{"formula": "ZB indium monophosphide", "case": "vacancy on the indium sublattice complexed with silicon replacing indium, charge -1, spin 1/2, about C1 symmetry, nucleus: P with 3 In at 2.55 to 2.56 Å, with the most spin", "xc": "DD-PBE0 on HSE06 geometries", "remark": "the isotropic part lacks core polarization", "isotropic component of the phosphorus-31 hyperfine tensor [MHz]": 262, "³¹P dipolar HFC A_dip (A∥ = A_iso + 2A_dip) [MHz]": 217}
{"formula": "β-Si3N4(0001) with 6.0 F and 6.0 NH per nm²", "case": "etch step (*N)2SiF2 + CH3F(g) → (*N)SiF3 + *N(CH3) (CH3F breaking the Si-N back bond; once the site has reacted with 1 HF; the site also has a dative bond to *NH2), 1.50 nm² cell", "xc": "HSE06-D3(BJ)//r²SCAN+rVV10", "remark": "r2SCAN+rVV10 missed its lab check on barriers", "activation energy from the adsorbed state [eV]": 2.72, "TS energy relative to isolated reactants [eV]": 2.48, "activation energy of the reverse reaction [eV]": 2.12, "effective activation energy E_a,eff (greatest rise from any state to any later state) [eV]": 2.72}
{"formula": "gas-phase ion-pair formation e⁻ + Ru(allyl)I(CO) → Ru(allyl)(CO)⁺ + I⁻ + e⁻", "xc": "CCSD(T)//ωB97X-D3(BJ)", "remark": "not checked against measurements; some of this molecule's thresholds have a large triples correction", "thermochemical threshold E_th(0 K) [eV]": 7.00}
{"formula": "gaseous SbCl2(NEt2)", "case": "name: dichloro(diethylamido)antimony", "xc": "binary-encounter-Bethe (BEB) theory on Hartree-Fock orbitals with an ωB97M-V threshold", "remark": "not checked against measurements", "electron energy at which the ionization cross section peaks [eV]": 72}
{"formula": "beta-gallium sesquioxide", "case": "native gallium interstitial complexed with magnesium replacing gallium, lowest formation energy configuration for each q", "xc": "DD-r²SCAN", "remark": "not checked against measurements", "P_min (q = 0), lowest principal value of the elastic dipole tensor P_ij (P > 0 for expansion) [eV]": 14.3, "intermediate eigenvalue of the elastic dipole tensor in charge state 0 (positive for lattice expansion) [eV]": 25.9, "largest principal value of the elastic dipole tensor in charge state 0 (positive for lattice expansion) [eV]": 46.1}
{"formula": "the gas-phase reaction [ZnMe(OMe)]2 → 2 ZnMe(OMe)", "xc": "a collision-limit estimate on ωB97M-V//PBE0-D3(BJ)", "remark": "not checked against measurements", "log₁₀ of the upper-bound high-pressure-limit rate coefficient in s⁻¹ at 200 °C": 1.4, "log₁₀ of the upper-bound high-pressure-limit rate coefficient in s⁻¹ at 300 °C": 4.4, "log₁₀ of the upper-bound high-pressure-limit rate coefficient in s⁻¹ at 400 °C": 6.6}
{"formula": "amorphous mixed oxide of indium, gallium and zinc in the atomic proportions 1:2:1", "case": "O atom (bonded to 1 In, 1 Ga and 1 Zn; 3.10 Å from the defect) at an O vacancy holding two H (charge 0; as two H on metals; the missing O was bonded to 2 Ga and 1 Zn; nearest metals Ga at 1.7 Å, Zn at 2.6 Å, Ga at 2.6 Å, Ga at 3.1 Å and Ga at 3.1 Å)", "xc": "LAK on r²SCAN geometries", "remark": "such values missed their lab check; a learned potential made the glass; includes a lasting rearrangement of the glass", "oxygen-17 quadrupolar coupling C_Q [MHz]": 5.23}
{"formula": "HfI4 adsorbed on bare monoclinic ZrO2(-111)", "case": "coverage 0.75 per nm², intact", "xc": "HSE06-D3//r²SCAN+rVV10", "remark": "not checked against measurements", "E_ad (negative values indicate attraction to the surface) [eV]": -4.57}
{"formula": "SiO2 on Si0.5Ge0.5(001) strained to Si", "case": "Si dangling bond (backed by two Si and one Ge, a centre of the Pb family) with added F near the interface, 0.9 Å into the Si0.5Ge0.5 from interface 1", "xc": "HSE06 hybrid DFT", "remark": "one site in one model; one charge is only metastable; a lower structure may be missing; the passivant doesn't stay bonded at the defect; the defect moves or rebonds away from this site; its rebonding leaves an atom further out short of a bond; its depth differs with its charge; this method missed its lab check", "ε(0/-2) − E_VBM, Si₀.₅Ge₀.₅ [eV]": 1.64, "ε(-1/-2) − E_VBM, Si₀.₅Ge₀.₅ [eV]": 0.98}
{"formula": "first-formed intermediate of the etch step in which aqueous OH⁻ breaks the Si-N linkage of the silicon nitride model compound Si(NH₂)₂(OH)-NHSiH₃", "case": "4 further explicit waters, etchant at 1 mol/L, associative path; at this point: adduct", "xc": "ωB97M-V/SMD//B3LYP-D4", "Wiberg bond index of the Si–N bond to the leaving group": 0.71, "IAO atomic charge at the Si centre [e]": 1.74, "IAO atomic charge on the departing N atom [e]": -1.18}
{"formula": "Hf₀.₅Zr₀.₅O₂ (orthorhombic, (100) orientation) on SiO₂ (amorphous)", "case": "O atom (bonded to 2 Hf at 2.12 to 2.20 Å and 2 Zr at 2.15 to 2.21 Å; 2.4 Å from the defect's centre; 5.2 Å into the orthorhombic Hf0.5Zr0.5O2 from the interface) at an O vacancy (charge -2; 5.9 Å into the orthorhombic Hf0.5Zr0.5O2 from the interface) in a stack", "xc": "PBEsol ΔSCF on HSE06 geometries", "remark": "atoms' shifts narrowly missed their lab check; one small model of the interface; the alloy is an ordered stand-in", "O 1s core-level shift from the average line within undefected orthorhombic-phase Hf₀.₅Zr₀.₅O₂ [eV]": 0.03, "initial-state contribution to the O 1s core-level shift, referenced to the mean line in defect-free orthorhombic Hf₀.₅Zr₀.₅O₂ [eV]": 0.09, "final-state (screening) component of the O 1s binding-energy shift with respect to the mean peak position inside the orthorhombic Hf₀.₅Zr₀.₅O₂ without the defect [eV]": -0.06}
{"formula": "a-Y₂Si₂O₇", "case": "reaction Y-O + NH3 → Y-NH2 + H-O of one molecule with one Y-O bond, at a typical 2.37 Å Y–O bond (attacked Y with CN = 7 to O, leaving O bound to 1 Si + 2 Y, angles 87° and 129° to the bond), initial state with the molecule next to it", "xc": "r²SCAN+rVV10", "remark": "a learned potential made the glass; other bonds change too", "Y···O separation of the attacked centre and the leaving atom [Å]": 2.42, "interatomic distance from the attacked Y center to the N of the reacting molecule [Å]": 2.54, "N–H distance (N from the molecule, H the transferred atom) [Å]": 1.03, "internuclear distance r from the migrating H to the leaving-group O [Å]": 1.88}
{"formula": "rutile TiO2 with 1 Gd for Ti and 1 F for O in 16 formula units", "case": "lowest arrangement found, stress-free, space group Cm, the ideal rutile cell's axes a ≤ b", "xc": "DFT-LDA", "remark": "not checked against measurements; the rutile cell can't hold a distortion that may lower it; undoped rutile TiO2 comes out much too soft; includes local shifts around the defects", "average polar displacement of Ti along a [Å]": 0.025, "mean Ti polar displacement along the b axis [Å]": 0.008, "site-averaged Ti polar displacement δ_c [Å]": 0.000}
{"formula": "gaseous TeHPh", "case": "name: hydrido(phenyl)tellurium", "xc": "binary-encounter-Bethe (BEB) theory on G0W0 levels//ωB97X-D3(BJ)", "remark": "not checked against measurements", "rate coefficient for ionization by electron impact (Maxwell–Boltzmann distribution, k_BT_e = 2 eV) [m³/s]": 1.1e-15, "rate coefficient for ionization by electron impact (Maxwell–Boltzmann distribution, k_BT_e = 3 eV) [m³/s]": 7.1e-15, "rate coefficient for ionization by electron impact (Maxwell–Boltzmann distribution, k_BT_e = 5 eV) [m³/s]": 3.7e-14, "rate coefficient for ionization by electron impact (Maxwell–Boltzmann distribution, k_BT_e = 10 eV) [m³/s]": 1.6e-13}
{"formula": "GaN:Sb (P63mc, [Sb] = 2.7×10²¹ cm⁻³, 6.25% of N sites)", "case": "periodic neutral impurities, r2SCAN lattice of the undoped host, spin-orbit coupling neglected", "xc": "TASK on r²SCAN geometries", "remark": "not checked against measurements; the valence band edge is ill-defined", "theoretical centre of gravity of the lowest impurity band in the gap above the valence-band edge [eV]": 0.12, "theoretical lower edge of the lowest in-gap impurity band relative to the VBM [eV]": -0.59, "theoretical lowest gap impurity band, upper edge above the VBM [eV]": 0.58, "occupancy of the lowest in-gap impurity band [%]": 100, "percentage of the lowest impurity band in the gap residing on Sb [%]": 34, "share on Sb's neighbours of the lowest impurity band in the gap [%]": 22}
{"formula": "Pd atom occupying an Zr site in amorphous Ni₅₀Zr₅₀", "case": "site average", "xc": "r2SCAN meta-GGA", "remark": "a learned potential made the glass", "q_Bader(Pd) [e]": -0.99, "QTAIM atomic volume of Pd [Å³]": 20.4, "m_Pd [Bohr magnetons]": 0, "nearest-neighbor distance of Pd [Å]": 2.60}